triclinic ordered CaSb₁.₅As₀.₅P (space group P1)
functional: PET-OMat-S (machine-learned potential)
polycrystalline shear modulus in the Voigt-Reuss-Hill approximation: 17.84 GPa
aggregate Young's modulus Y (VRH): 46.26 GPa
Poisson's ratio (Voigt–Reuss–Hill average): 0.296
longitudinal sound velocity vl (polycrystalline): 3.711 km/s
S-wave velocity of the polycrystalline material: 1.996 km/s
Debye characteristic temperature from elastic data: 221.2 K

trigonal ordered ReS₀.₅Se₁.₅ (space group P3m1)
functional: r2SCAN meta-GGA
remark: doubtful: it includes the strain energy of another functional's geometry
E_form: -0.20 eV per atom

rhombohedral CuRu₃Y₂ (space group R3̄m)
functional: revTPSS
remark: doubtful: it includes the strain energy of another functional's geometry
E_form: -0.23 eV per atom

rhombohedral In₄NiPd₂ (space group R3̄m)
functional: DFT (PBEsol)
average DOS within approximately ±0.2 eV of the Fermi level: 0.494 states/eV per atom